{"compound": "vanadium(IV) bromide (VBr4)", "space_group": "Cmmm, #65", "system": "u: 7.0, double counting: following, kelvin: 600", "method": "PBEsol+DMFT at 600 K with U = 7 eV", "magnetic-ion PDOS normalized to the total DOS at the poorer DMFT gap edge (0 when the gap is absent or determined by a wide band) [%]": 0.0}
{"compound": "Mo2FeBe3", "space_group": "P6_3/mmc, #194", "system": "double counting: fixed, kelvin: 600", "method": "PBEsol+DMFT at 600 K with a fixed double counting", "magnetic-ion PDOS normalized to the total DOS at the poorer DMFT gap edge (0 when the gap is absent or determined by a wide band) [%]": 0.0}